Computed values

Calculations on CmSb3O9 in Cmcm with r2SCAN yield a net magnetic moment of 0.00 μB per formula unit.

Calculations on CuFeAlO4 in C222_1 with r²SCAN+U yield an E_hull of 81 meV/atom and a ρ of 4.96 g/cm^3.

Calculations on MoPt3 in Pmmn with r2SCAN yield a volume per atom of 15.2 Å³/atom.

Calculations on Sc4AuPSe2 in P2/m with r2SCAN yield an incompressibility of 88 GPa.